Simulation summary

When rock-salt TiC (Fm-3m) is calculated with LDA, the net moment is 0.00 μB per atom.

When cubic Rh7Ge (Fm-3m) is calculated with r²SCAN, the net moment is 0.00 μB per atom.